Sn4AtI7 (space group Cm) by rVV10 -> volume per atom 42 Å^3/atom